Simulation summary

Task: estimate the r²SCAN result for CEr2Pb in P6_3/mmc, No. 194.
Answer: bulk modulus 85 GPa